amorphous SiO₂ with 4.1 OH/nm², reaction O-SiH(NMe2)2* + H2O → O-SiH(NMe2)(OH)* + HNMe2 (co-reactant's ligand exchange; following O-H* + SiH(NMe2)3 → O-SiH(NMe2)2* + HNMe2; the grafted Si is bonded to one O of the surface), periodic surface cell, 1.45 nm²; ωB97M-V//r²SCAN+rVV10 with a CCSD(T) cluster correction (remark: not checked against measurements; one patch of a glass that a learned potential made); reactant adsorption energy (negative if bound) -0.47 eV; reaction energy ΔE, separated reactants → separated products -0.25 eV
Si(111) whose top-layer Si atoms each carry one Cl, etch step (*Si)2SiCl2 + F(g) → (*Si)SiCl2F + *Si• (F• breaking the Si-Si back bond; once the site has reacted with 1 Cl2), 1.15 nm^2 surface supercell; r²SCAN+rVV10 (remark: not checked against measurements; an adsorbed atom starts beneath the surface; includes the strain of a crowded layer); reactant adsorption energy before reaction (negative means binding) -0.50 eV
H-saturated Si(001)-(2×1) surface, reaction SnCl2(g) + H* → SnHCl2* (insertion in a surface bond) at a surface Ge atom next to Ge, slab area 2.36 nm² per cell; HSE06-D3(BJ)//r²SCAN+rVV10 (remark: not checked against measurements); E_ads before reaction (negative = bound) -0.82 eV; E(product) − E(separated reactants) -0.84 eV
Ge(100)-(2×1), with one Cl on each dimer atom, etch step (*Ge)2GeCl2 + Cl2(g) → (*Ge)GeCl3 + *GeCl (Cl2 breaking the Ge-Ge back bond; once the site has reacted with 1 Cl2), 1.28 nm² cell; HSE06-D3(BJ)//r²SCAN+rVV10 (remark: not checked against measurements; includes the strain of a crowded layer); reactant adsorption energy before reaction (negative means binding) -0.24 eV; energy of the product relative to the separated reactants -2.10 eV